First-principles data

reaction Mo((CH3)3CN)2(N(CH3)2)2* → Mo((CH3)3CN)2(CH3NCH2)(N(CH3)2)* + H* on Mo(110) precovered with 9.1 NH per nm², slab area 1.75 × 10⁻¹⁴ cm² per cell by r2SCAN+rVV10//rev-vdW-DF2 (remark: the same calculation in rev-vdW-DF2 missed its lab check on clean surfaces' barriers; the layer rearranges into a higher form than its reference, and a lower one may exist) => transition-state energy referenced to the vapour-phase reactant -0.88 eV